First-principles data

Task: estimate the r²SCAN with semicore states result for a Ga atom (bonded to 4 O at 1.77 to 1.93 Å) in InGaZnO₄ (amorphous, low density, 5.53 g/cm³) (melt-quench model no. 4, without defects) (remark: such values missed their lab check; a learned potential made the glass).
Answer: C_Q(⁷¹Ga) -28.1 MHz

Q: What does HSE06 on r²SCAN geometries give for a Ga atom (bonded to 4 O; 3.91 Å from the defect) at interstitial H (charge -1; as a hydroxyl; nearest metals Zn at 2.3 Å, Ga at 2.4 Å, Ga at 2.4 Å, In at 2.8 Å and In at 2.9 Å) in In-Ga-Zn oxide (amorphous, 2:2:1 metal atomic ratio) (remark: such values missed their lab check; a learned potential made the glass; it may ionize in a larger cell; metals trap two of the electrons, and in HSE06 such forms are almost never as stable as charge +1; the sign means little, as η is near 1)?
A: The C_Q(⁷¹Ga) is -8.2 MHz.

Task: estimate the HSE06 on r²SCAN geometries result for a Ga atom (bonded to 4 O at 1.85 to 1.89 Å) (the lower in coupling of 2 such) in a-Ga₂O₃ (melt-quench model no. 1, without defects) (remark: such values missed their lab check; a learned potential made the glass).
Answer: C_Q(⁷¹Ga) -12.6 MHz

Task: estimate the r2SCAN result for a Ga atom (bonded to 4 O; 2.54 Å from the defect) at an O vacancy (charge +2; the missing O was bonded to 1 In and 2 Ga; nearest metals Ga at 2.1 Å, Ga at 2.3 Å, Ga at 2.5 Å, In at 2.9 Å and Ga at 2.9 Å) in amorphous In-Ga-Zn oxide (In:Ga:Zn = 1:4:1) (remark: such values missed their lab check; a learned potential made the glass; the sign means little, as η is near 1).
Answer: C_Q(⁷¹Ga) -7.1 MHz and asymmetry parameter η of the electric field gradient tensor 0.96

Q: What does r²SCAN with semicore states give for a Ga atom (bonded to 4 O at 1.80 to 1.89 Å) (the 3rd highest in coupling of 4 such) in In-Ga-Zn oxide (amorphous, 1:3:2 metal atomic ratio) (melt-quench model no. 4, without defects) (remark: such values missed their lab check; a learned potential made the glass)?
A: The C_Q(⁷¹Ga) is -20.0 MHz.

Task: estimate the r²SCAN with semicore states result for a Ga atom (bonded to 5 O at 1.87 to 1.99 Å) in amorphous oxide of In and Ga in the atomic ratio 1:1 (melt-quench model no. 3, without defects) (remark: such values missed their lab check; a learned potential made the glass).
Answer: C_Q(⁷¹Ga) 12.2 MHz